InSbTe3 in C2/m, on the lattice of BiSbTe3 by PBE+D3(BJ) => DOS within ~0.2 eV of E_F 0.502 states/eV per atom
TaMoSe3Te in P3m1, -1.5% uniaxial strain along [1-100] by rev-vdW-DF2 => DOS within ~0.2 eV of E_F 0.634 states/eV per atom, ΔE vs. the undeformed cell 2.054 meV/atom, tension-positive uniaxial stress -1.682 GPa
fluorite-type niobium dihydride by PBEsol => DOS within ~0.2 eV of E_F 0.332 states/eV per atom, Fermi velocity averaged over the Fermi surface 5.428 10⁵ m/s
hcp lutecium by PBEsol+SOC => DOS within ~0.2 eV of E_F 1.727 states/eV per atom, Fermi velocity averaged over the Fermi surface 2.889 10⁵ m/s
intermetallic AlCu in R-3m, +0.8% biaxial strain in the (10-10) plane by PBE => DOS within ~0.2 eV of E_F 0.330 states/eV per atom, ΔE vs. the undeformed cell 0.688 meV/atom, average in-plane stress (tensile positive) 1.234 GPa
corundum-type Ti2O3 in R-3c by revPBE (remark: doubtful) => DOS within ~0.2 eV of E_F 0.404 states/eV per atom
intermetallic TiMoIr3Co3 in P-4m2, +1% biaxial strain in the (001) plane by PBEsol => DOS within ~0.2 eV of E_F 0.707 states/eV per atom, ΔE vs. the undeformed cell 3.724 meV/atom, average in-plane stress (tensile positive) 4.775 GPa
ZrNbIr2 in Pm, on the lattice of ZrNbNi2 by r2SCAN => DOS within ~0.2 eV of E_F 0.548 states/eV per atom, Fermi velocity averaged over the Fermi surface 4.739 10⁵ m/s
copper gallium selenide in P63/mmc, -1.5% biaxial strain in the (0001) plane by PBE+D3(BJ) (remark: doubtful) => DOS within ~0.2 eV of E_F 0.052 states/eV per atom
CsCeO2 (cesium cerium oxide) in P4/mmm, +1% uniaxial strain along [001] by LDA (remark: doubtful) => DOS within ~0.2 eV of E_F 1.221 states/eV per atom, spin polarization near E_F 53.51 %
intermetallic MnFe2Ni2 in I4mm, +2% uniaxial strain along [001] by PBE => DOS within ~0.2 eV of E_F 1.302 states/eV per atom, spin polarization near E_F 3.61 %, maximum local spin moment 2.323 Bohr magnetons, ΔE vs. the undeformed cell 2.530 meV/atom, tension-positive uniaxial stress 4.018 GPa
gamma′-AlPt3, -1.5% uniaxial strain along [110] by SCAN => DOS within ~0.2 eV of E_F 0.522 states/eV per atom, Fermi velocity averaged over the Fermi surface 4.055 10⁵ m/s
Co2Pt2PdNi in C2/m, +0.5% biaxial strain in the (001) plane by PBE => DOS within ~0.2 eV of E_F 1.102 states/eV per atom, spin polarization near E_F -60.37 %, maximum local spin moment 1.942 Bohr magnetons, ΔE vs. the undeformed cell 0.664 meV/atom, average in-plane stress (tensile positive) 1.605 GPa
chromium mononitride in P-6m2, +2.4% biaxial strain in the (11-20) plane, other dimensions held by AM05 => DOS within ~0.2 eV of E_F 0.685 states/eV per atom, Fermi velocity averaged over the Fermi surface 3.343 10⁵ m/s, ΔE vs. the undeformed cell 27.94 meV/atom, average in-plane stress (tensile positive) 22.89 GPa
FeSbCl in Pmn21, on the lattice of FeBiCl by LDA => DOS within ~0.2 eV of E_F 1.011 states/eV per atom, spin polarization near E_F -55.64 %, maximum local spin moment 2.408 Bohr magnetons
RuPtPdNi in Pmmm by PBEsol => DOS within ~0.2 eV of E_F 1.510 states/eV per atom, Fermi velocity averaged over the Fermi surface 3.018 10⁵ m/s